Simulation summary

We ran DFT-r2SCAN on the Ga–F complex (GaAl–FO) in α-Al2O3 (defect charge of -1) and found that its Bader partial charge q on one aluminum atom lying 2.2 Å from the defect center is 2.52 e, its Bader partial charge q on one aluminum atom lying 2.3 Å from the defect center is 2.52 e, its Bader partial charge q on one aluminum atom lying 2.5 Å from the defect center is 2.52 e, its average partial charge from Bader analysis of 3 oxygen atoms 2.6 Å away from the defect center is -1.67 e, its Bader partial charge q on one oxygen atom lying 2.7 Å from the defect center is -1.62 e and its Bader partial charge q on one oxygen atom lying 2.8 Å from the defect center is -1.63 e.
When a surface Al atom (bonded to 6 Ru and 4 Al, and to As of the adsorbate; level with the adsorbate-free surface's top heavy atom) beside reacted AsH3 (split into AsH (on Al and Ru) and 2 × H (on Ru)) on bare RuAl(110) (coverage 1.00 per nm²) is calculated with r²SCAN on r²SCAN+rVV10 geometries (remark: other products may be lower), the Bader effective charge of aluminum in the ground state is 1.88 e and the Bader charge on Al in the core-hole state, including the charge of the hole is 0.43 e.
We ran r²SCAN on r²SCAN+rVV10 geometries on a surface Al atom (bonded to 3 N, and to Cl of the adsorbate; level with the adsorbate-free surface's top heavy atom; Al-N 1.79 to 1.92 Å, Al-adsorbate Cl 2.51 Å) beside reacted AlCl3 (split into AlCl2 (on Al and N) and Cl (on Al)) on bare AlN (10-10) substrate (adsorbed at a surface density of 1.08 × 10¹⁴ per cm²) (remark: other products may be lower) and found that its Bader effective charge of aluminum in the ground state is 2.38 e and its Bader charge on Al in the core-hole state, including the charge of the hole is 2.53 e.